DFT results

r2SCAN meta-GGA predicts that Li<sub>4</sub>NiCr<sub>3</sub>O<sub>8</sub> (No. 12) has a density of 4.47 g/cm³, an energy above competing phases of 4 meV/atom, a cohesive energy of 4.97 eV/atom and a states at Fermi level of 0.14 per eV per atom.

r2SCAN meta-GGA gives Co3Pt (R-3m) a density of 12.85 g/cm³, an energy above competing phases of 16 meV/atom, a cohesive energy of 5.07 eV/atom and a states at Fermi level of 0.64 per eV per atom.

DFT (PBE) predicts that Sr<sub>2</sub>MgBi<sub>2</sub> (No. 36) has a density of 5.63 g/cm³, an energy above competing phases of -43 meV/atom and a cohesive energy of 2.75 eV/atom.

DFT (PBE) predicts that La<sub>2</sub>Rh<sub>5</sub>B<sub>4</sub> (No. 69) has a density of 8.76 g/cm³, an energy above competing phases of -34 meV/atom, a cohesive energy of 6.34 eV/atom and a states at Fermi level of 0.37 per eV per atom.

r2SCAN+rVV10 gives Zn<sub>2</sub>AuGaTe<sub>4</sub> (No. 121) a density of 6.55 g/cm³, an energy above competing phases of 32 meV/atom and a cohesive energy of 2.90 eV/atom.

r2SCAN meta-GGA predicts that Na<sub>3</sub>Li<sub>4</sub>Cu<sub>2</sub>Br<sub>11</sub> (No. 2) has a density of 3.56 g/cm³, an energy above competing phases of 47 meV/atom and a cohesive energy of 2.92 eV/atom.

r2SCAN meta-GGA gives Eu<sub>3</sub>Pd<sub>2</sub> (No. 148) a density of 8.04 g/cm³, a cohesive energy of 3.58 eV/atom and a states at Fermi level of 0.76 per eV per atom.

r2SCAN meta-GGA predicts that NaLu<sub>5</sub>C<sub>2</sub>O<sub>4</sub> (No. 12) has a density of 10.08 g/cm³, an energy above competing phases of 11 meV/atom and a cohesive energy of 6.48 eV/atom.